Formula	Method	Remark	Mass density [g/cm³]
melt-quenched amorphous (SiO₂)₀.₆₆(MgO)₀.₂(GeO₂)₀.₁₄	r²SCAN+rVV10	a learned potential made the glass; the cells have voids	2.63
amorphous W58Ir37Fe5	r²SCAN	a learned potential made the glass; some cells are partly ordered	19.3